DFT results

1. CsTmZnTe3 in Cmcm, (011) surface: r2SCAN meta-GGA r2SCAN energy change on adsorption of H2 without dissociation -0.20 eV
2. Zn3WN4 in Pmn21: r2SCAN+rVV10 mean atomic volume 12.1 Å³ per atom